## rhombohedral ZnInAsS (space group R3m, No. 160), constrained to the CdInAsS lattice
PBEsol results
bulk elastic modulus: 37 GPa